Formula	Space group	Theory	Bulk modulus [GPa]
TaWCN	Pmm2	DFT-PBEsol	383
rhombohedral Cl3 Cs1	R3̄m	MACE-MPA-0 (machine-learned potential)	11